Relaxed structures from a DFT study of the ligand transfer F* + SiCl4 → Cl* + SiFCl3, which hands Cl to a top Hf atom (originally bonded to 5 F and 3 O) on fluorinated monoclinic HfO2(-111), with 18.3 F per nm²

They can include metastable forms and reference structures, such as a clean host or a free molecule. Learned potentials proposed many of the starting structures, and made any amorphous part.

A slab (Cl4F48Hf36O48Si), relaxed in r2SCAN+rVV10 with the first 48 atoms held:
137
Lattice="11.8704 0 0 -4.9449 11.0328 0 0 0 27.5" pbc="T T F"
F 9.338 1.95 6.002
F 3.736 5.632 6
F -1.868 9.308 6
F 6.496 1.331 6.55
F 0.893 5.012 6.549
F 7.156 8.689 6.55
F 2.478 2.904 6.79
F 8.741 6.584 6.793
F 3.136 10.257 6.793
F -0.059 2.375 6.91
F 6.208 6.051 6.912
F 0.603 9.726 6.913
F 7.902 3.656 7.112
F 2.297 7.333 7.113
F -3.308 11.009 7.113
F 10.588 0.273 7.436
F 4.982 3.952 7.436
F -0.624 7.63 7.437
O 4.238 0.622 7.831
Hf 9.644 2.478 7.787
O -1.368 4.301 7.831
Hf 4.039 6.155 7.787
O 4.898 7.978 7.832
Hf -1.566 9.832 7.786
Hf 6.326 0.195 8.047
Hf 0.721 3.875 8.045
Hf 6.986 7.552 8.046
Hf 3.796 2.488 8.232
Hf -1.809 6.166 8.234
Hf 4.457 9.844 8.233
F 8.348 0.873 8.5
F 2.743 4.551 8.499
F -2.862 8.229 8.502
Hf 0.484 0.349 8.714
Hf 6.749 4.027 8.713
Hf 1.143 7.705 8.713
F 1.806 2.053 8.871
O 5.873 2.157 8.941
F 8.072 5.729 8.873
O 0.267 5.835 8.941
F 2.467 9.407 8.875
O 6.533 9.512 8.942
O -0.677 2.062 9.205
O 5.588 5.74 9.205
O -0.017 9.419 9.206
O 8.494 3.226 9.455
O 2.889 6.904 9.455
O -2.716 10.583 9.456
O 3.816 2.914 10.166
O -1.793 6.589 10.178
O 4.472 10.267 10.18
O 6.607 0.205 10.492
O 0.994 3.879 10.474
O 7.268 7.573 10.499
O 0.215 0.246 10.819
O 6.476 3.927 10.818
O 0.868 7.606 10.818
Hf 5.512 1.97 11.089
Hf -0.1 5.648 11.098
Hf 6.144 9.341 11.119
O 4.204 0.423 11.258
Hf -0.297 2.309 11.285
O -1.393 4.096 11.272
Hf 5.977 6.003 11.303
O 4.862 7.779 11.262
Hf 0.372 9.671 11.296
O 9.624 1.688 11.508
Hf 8.527 3.47 11.512
O 4.038 5.361 11.548
Hf 2.924 7.144 11.514
O -1.584 9.039 11.539
Hf -2.674 10.829 11.498
Hf 8.368 0.126 11.744
Hf 2.746 3.805 11.703
Hf -2.854 7.469 11.722
O 1.762 1.849 11.978
O 8.021 5.532 11.982
O 2.427 9.201 11.98
O 1.644 5.571 12.323
O 7.244 1.901 12.353
O -3.97 9.262 12.374
O 4.425 2.847 12.629
O -1.174 6.518 12.667
O 5.119 10.239 12.682
O -0.287 2.495 13.338
O 0.407 9.962 13.334
O 6.041 6.339 13.351
O 2.589 0.025 13.613
O 8.893 3.73 13.583
O 3.275 7.376 13.612
O 2.367 3.606 13.835
F 6.4 3.769 13.91
O -3.21 7.278 13.875
F 0.817 7.425 13.896
O 3.015 10.967 13.874
Hf 1.462 1.767 14.069
Hf 7.749 5.438 14.083
Hf 2.131 9.112 14.061
F 0.146 0.01 14.238
F 5.477 1.231 14.315
F -0.075 4.847 14.293
F 6.147 8.704 14.489
Hf 4.422 3.278 14.566
Hf -1.113 6.938 14.622
Hf -3.572 9.256 14.605
Hf 7.505 1.941 14.724
Hf 1.969 5.577 14.729
Hf 5.021 10.666 14.705
O -1.528 8.833 14.818
O 9.559 1.546 14.875
O 4.065 5.166 14.873
Hf -1.422 3.326 15.031
Hf 4.866 7.013 15.063
Hf -0.739 10.68 15.056
F -2.32 5.433 15.318
F 3.235 1.793 15.364
F 3.831 9.118 15.366
F 0.365 2.251 15.683
F 6.614 5.825 15.69
F 0.974 9.454 15.681
F 8.26 3.441 15.88
F 0.363 6.448 15.944
F 2.794 6.992 15.944
F -2.791 10.638 15.935
F 5.756 2.887 16.003
F 7.366 0.785 16.222
F 1.918 4.391 16.219
F 7.931 8.272 16.191
F 4.562 0.154 16.838
F -1.166 3.816 16.844
F 5.164 7.442 16.875
Cl 5.924 10.607 16.892
F -1.703 7.279 16.977
Cl 8.157 5.838 18.521
Si -2.165 7.101 18.517
Cl -2.639 8.933 19.163
Cl -0.571 6.349 19.466

A slab (Cl4F48Hf36O48Si), relaxed in r2SCAN+rVV10 with the first 48 atoms held:
137
Lattice="11.8704 0 0 -4.9449 11.0328 0 0 0 27.5" pbc="T T F"
F 9.338 1.95 6.002
F 3.736 5.632 6
F -1.868 9.308 6
F 6.496 1.331 6.55
F 0.893 5.012 6.549
F 7.156 8.689 6.55
F 2.478 2.904 6.79
F 8.741 6.584 6.793
F 3.136 10.257 6.793
F -0.059 2.375 6.91
F 6.208 6.051 6.912
F 0.603 9.726 6.913
F 7.902 3.656 7.112
F 2.297 7.333 7.113
F -3.308 11.009 7.113
F 10.588 0.273 7.436
F 4.982 3.952 7.436
F -0.624 7.63 7.437
O 4.238 0.622 7.831
Hf 9.644 2.478 7.787
O -1.368 4.301 7.831
Hf 4.039 6.155 7.787
O 4.898 7.978 7.832
Hf -1.566 9.832 7.786
Hf 6.326 0.195 8.047
Hf 0.721 3.875 8.045
Hf 6.986 7.552 8.046
Hf 3.796 2.488 8.232
Hf -1.809 6.166 8.234
Hf 4.457 9.844 8.233
F 8.348 0.873 8.5
F 2.743 4.551 8.499
F -2.862 8.229 8.502
Hf 0.484 0.349 8.714
Hf 6.749 4.027 8.713
Hf 1.143 7.705 8.713
F 1.806 2.053 8.871
O 5.873 2.157 8.941
F 8.072 5.729 8.873
O 0.267 5.835 8.941
F 2.467 9.407 8.875
O 6.533 9.512 8.942
O -0.677 2.062 9.205
O 5.588 5.74 9.205
O -0.017 9.419 9.206
O 8.494 3.226 9.455
O 2.889 6.904 9.455
O -2.716 10.583 9.456
O 3.816 2.914 10.166
O -1.793 6.589 10.178
O 4.472 10.267 10.18
O 6.607 0.205 10.492
O 0.994 3.879 10.474
O 7.268 7.572 10.499
O 0.215 0.246 10.819
O 6.476 3.927 10.818
O 0.868 7.606 10.818
Hf 5.512 1.97 11.089
Hf -0.1 5.648 11.099
Hf 6.144 9.341 11.12
O 4.203 0.423 11.257
Hf -0.297 2.31 11.285
O -1.393 4.096 11.272
Hf 5.977 6.002 11.304
O 4.862 7.779 11.263
Hf 0.372 9.671 11.297
O 9.624 1.688 11.508
Hf 8.527 3.47 11.511
O 4.038 5.361 11.548
Hf 2.924 7.144 11.514
O -1.584 9.039 11.539
Hf -2.673 10.829 11.498
Hf 8.368 0.127 11.743
Hf 2.746 3.804 11.703
Hf -2.854 7.468 11.723
O 1.761 1.85 11.978
O 8.021 5.531 11.982
O 2.427 9.201 11.98
O 1.644 5.571 12.324
O 7.244 1.901 12.353
O -3.971 9.262 12.375
O 4.425 2.846 12.629
O -1.174 6.517 12.667
O 5.119 10.24 12.682
O -0.287 2.494 13.338
O 0.407 9.963 13.333
O 6.042 6.338 13.352
O 2.589 0.026 13.612
O 8.894 3.729 13.583
O 3.275 7.376 13.613
O 2.367 3.606 13.836
F 6.398 3.767 13.911
O -3.211 7.276 13.875
F 0.816 7.426 13.896
O 3.015 10.968 13.874
Hf 1.462 1.766 14.068
Hf 7.749 5.436 14.085
Hf 2.131 9.113 14.061
F 0.145 0.011 14.236
F 5.476 1.231 14.318
F -0.074 4.847 14.293
F 6.145 8.704 14.487
Hf 4.421 3.278 14.567
Hf -1.113 6.939 14.622
Hf -3.574 9.255 14.603
Hf 7.504 1.942 14.723
Hf 1.968 5.577 14.729
Hf 5.021 10.668 14.704
O -1.529 8.834 14.816
O 9.557 1.547 14.879
O 4.065 5.166 14.873
Hf -1.421 3.327 15.031
Hf 4.867 7.013 15.065
Hf -0.74 10.68 15.056
F -2.319 5.433 15.318
F 3.235 1.792 15.365
F 3.832 9.119 15.366
F 0.366 2.253 15.682
F 6.612 5.824 15.691
F 0.974 9.456 15.68
F 8.251 3.449 15.875
F 0.361 6.448 15.944
F 2.794 6.993 15.945
F -2.796 10.638 15.933
F 5.75 2.889 16.006
F 7.362 0.789 16.222
F 1.918 4.393 16.22
F 7.928 8.269 16.188
F 4.555 0.141 16.842
F -1.172 3.81 16.846
F 5.164 7.442 16.876
Cl 5.926 10.605 16.891
F -1.705 7.288 16.977
Cl 8.135 5.873 18.519
Si -2.185 7.134 18.514
Cl -2.66 8.976 19.131
Cl -0.603 6.397 19.494
